crystal; system; functional; remark; adsorption energy (negative if bound) [eV]
(2,4-dimethylpentadienyl)(ethylcyclopentadienyl)ruthenium adsorbed on dried amorphous SiO2, with strained, exposed Si and 1.4 free OH per nm²; coverage 0.69 per nm², intact; r2SCAN+rVV10; "this method missed its lab check; one small patch, and a learned potential made the glass; the surface is metastable, as it has a lower form"; -1.09